DFT results

- ferroelectric Pca2_1 Hf₀.₅Zr₀.₅O₂(001) film sandwiched between Mo(110) electrodes under short-circuit conditions, 8 cation planes thick, ordered alloy, bcc Mo strained to fit the film, abrupt single-domain model, polarization counted from cubic fluorite, polarized from bottom to top, with one O vacancy between cation planes 4 and 5 from the bottom, on a site that is threefold in the bulk, one per 79 Å², neutral cell, planes counted from the interface that the polarization points away from: r2SCAN+rVV10 (remark: not checked against measurements) N(EF) in cation plane 1 0.098 per eV per cation, N(EF) in cation plane 2 0.0063 per eV per cation, N(EF) in cation plane 3 0.011 per eV per cation, N(EF) in cation plane 4 0.10 per eV per cation, N(EF) in cation plane 5 0.054 per eV per cation, N(EF) in cation plane 6 0.0043 per eV per cation
- P4mm BaTiO₃(001) slab between two RuO₂-terminated SrRuO₃(001) electrodes held at the same potential, 25 cation planes thick, ending in BaO, cubic perovskite SrRuO3 strained to fit the film, abrupt single-domain model, planes counted from the interface that the polarization points away from: r2SCAN+rVV10 (remark: not checked against measurements) N(EF) in cation plane 1 0.025 per eV per cation, N(EF) in cation plane 2 0.023 per eV per cation, N(EF) in cation plane 3 0.00090 per eV per cation, N(EF) in cation plane 4 0.00083 per eV per cation, N(EF) in cation plane 5 1.7e-05 per eV per cation, N(EF) in cation plane 6 3.8e-05 per eV per cation
- ferroelectric Pca2_1 Hf₀.₅Zr₀.₅O₂(111) film sandwiched between Ru(0001) electrodes under short-circuit conditions, 6 cation planes thick, ordered alloy, hcp Ru strained to fit the film, abrupt single-domain model, polarization counted from cubic fluorite, with 1/2 H added for each outermost cation at its top interface, polarized away from the top interface, planes counted from the interface that the polarization points away from: r2SCAN+rVV10 (remark: not checked against measurements) N(EF) in cation plane 1 0.017 per eV per cation, N(EF) in cation plane 2 0.00095 per eV per cation, N(EF) in cation plane 3 6.8e-05 per eV per cation, N(EF) in cation plane 4 0.00031 per eV per cation, N(EF) in cation plane 5 0.0060 per eV per cation, N(EF) in cation plane 6 0.12 per eV per cation
- W(110)/P21/c-HfO₂(001)/W(110) heterostructure in short circuit, 8 cation planes thick, clamped to the polar phase's lattice, twofold axis a along the polar phase's long axis, bcc W strained to fit the film, abrupt single-domain model, planes counted from an interface, mean of both sides: r2SCAN+rVV10 (remark: not checked against measurements) N(EF) in cation plane 1 0.12 per eV per cation, N(EF) in cation plane 2 0.00445 per eV per cation, N(EF) in cation plane 3 0.00028 per eV per cation, N(EF) in cation plane 4 1.8e-05 per eV per cation
- a shorted capacitor of wurtzite AlN (0001) between Rh(001) electrodes, 8 cation planes thick, fcc Rh strained to fit the film, abrupt single-domain model, planes counted from the interface that the polarization points away from: r2SCAN+rVV10 (remark: not checked against measurements) N(EF) in cation plane 1 0.015 per eV per cation, N(EF) in cation plane 2 0.0013 per eV per cation, N(EF) in cation plane 3 0.00017 per eV per cation, N(EF) in cation plane 4 3e-05 per eV per cation, N(EF) in cation plane 5 8.7e-05 per eV per cation, N(EF) in cation plane 6 0.00080 per eV per cation
- short-circuited Pt(111)/wurtzite Al₀.₆₇Sc₀.₃₃N(0001)/Pt(111) capacitor, monodomain layer 8 cation planes thick, lower-fraction cation ordered into zigzag chains, abrupt junctions, fcc Pt strained to be commensurate with the layer, plane index rising toward the interface P points to: r2SCAN+rVV10 (remark: not checked against measurements) N(EF) in cation plane 1 0.022 per eV per cation, N(EF) in cation plane 2 0.0027 per eV per cation, N(EF) in cation plane 3 0.00034 per eV per cation, N(EF) in cation plane 4 8.6e-05 per eV per cation, N(EF) in cation plane 5 0.00033 per eV per cation, N(EF) in cation plane 6 0.00080 per eV per cation
- wurtzite-structured Al₀.₆₇Sc₀.₃₃N(0001) thin film with rhenium (0001) top and bottom electrodes shorted together, 8 cation planes thick, ordered alloy with zigzag chains of the rarer cation, hcp Re strained to fit the film, abrupt single-domain model, planes counted from the interface that the polarization points away from: r2SCAN+rVV10 (remark: not checked against measurements) N(EF) in cation plane 1 0.029 per eV per cation, N(EF) in cation plane 2 0.0033 per eV per cation, N(EF) in cation plane 3 0.00037 per eV per cation, N(EF) in cation plane 4 0.00011 per eV per cation, N(EF) in cation plane 5 0.00032 per eV per cation, N(EF) in cation plane 6 0.0019 per eV per cation
- a shorted capacitor of polar (Pca21) HfO2 (001) between Zr-ended ZrN(111) electrodes, 8 cation planes thick, rock-salt ZrN strained to fit the film, abrupt single-domain model, polarization counted from cubic fluorite, planes counted from the interface that the polarization points away from: r2SCAN+rVV10 (remark: not checked against measurements; the electrode is strained by up to 6.9%) N(EF) in cation plane 1 0.27 per eV per cation, N(EF) in cation plane 2 0.021 per eV per cation, N(EF) in cation plane 3 0.0012 per eV per cation, N(EF) in cation plane 4 0.00021 per eV per cation, N(EF) in cation plane 5 0.00070 per eV per cation, N(EF) in cation plane 6 0.0080 per eV per cation
- (001)-oriented o-ZrO₂ (Pca2_1) between two shorted LaNiO₃(001) electrodes terminated by LaO planes, 8 cation planes thick, cubic perovskite LaNiO3 strained to fit the film, abrupt single-domain model, polarization counted from cubic fluorite, planes counted from the interface that the polarization points away from: r2SCAN+rVV10 (remark: not checked against measurements; the electrode is strained by up to 5.7%; an electrode reconstructed) N(EF) in cation plane 1 0.0044 per eV per cation, N(EF) in cation plane 2 0.00031 per eV per cation, N(EF) in cation plane 3 1.5e-05 per eV per cation, N(EF) in cation plane 4 1.2e-06 per eV per cation, N(EF) in cation plane 5 4.3e-07 per eV per cation, N(EF) in cation plane 6 3.7e-06 per eV per cation
- ferroelectric Pca2_1 Hf₀.₅Zr₀.₅O₂(001) film sandwiched between Pt(110) electrodes under short-circuit conditions, 8 cation planes thick, ordered alloy, fcc Pt strained to fit the film, abrupt single-domain model, polarization counted from cubic fluorite, polarized from bottom to top, with one O moved from the film's outermost layer into the electrode at the top interface, one per 79 Å², neutral cell, planes counted from the interface that the polarization points away from: r2SCAN+rVV10 (remark: not checked against measurements; the electrode is strained by up to 5.7%; an electrode reconstructed; the defect is spread over several sites) N(EF) in cation plane 1 0.035 per eV per cation, N(EF) in cation plane 2 0.0029 per eV per cation, N(EF) in cation plane 3 0.00016 per eV per cation, N(EF) in cation plane 4 1.3e-05 per eV per cation, N(EF) in cation plane 5 1.8e-05 per eV per cation, N(EF) in cation plane 6 0.00022 per eV per cation
- ferroelectric Pca2_1 HfO₂(001) film sandwiched between Ti(0001) electrodes under short-circuit conditions, 8 cation planes thick, hcp Ti strained to fit the film, abrupt single-domain model, polarization counted from cubic fluorite, planes counted from the interface that the polarization points away from: r2SCAN+rVV10 (remark: not checked against measurements) N(EF) in cation plane 1 0.087 per eV per cation, N(EF) in cation plane 2 0.0048 per eV per cation, N(EF) in cation plane 3 0.00055 per eV per cation, N(EF) in cation plane 4 8.3e-05 per eV per cation, N(EF) in cation plane 5 0.00032 per eV per cation, N(EF) in cation plane 6 0.0043 per eV per cation
- P4mm PbTiO₃(001) slab between two VO₂-terminated SrVO₃(001) electrodes held at the same potential, 17 cation planes thick, ending in PbO, cubic perovskite SrVO3 strained to fit the film, abrupt single-domain model, planes counted from the interface that the polarization points away from: r2SCAN+rVV10 (remark: not checked against measurements) N(EF) in cation plane 1 0.013 per eV per cation, N(EF) in cation plane 2 0.012 per eV per cation, N(EF) in cation plane 3 0.00049 per eV per cation, N(EF) in cation plane 4 0.00031 per eV per cation, N(EF) in cation plane 5 2.2e-05 per eV per cation, N(EF) in cation plane 6 1.1e-05 per eV per cation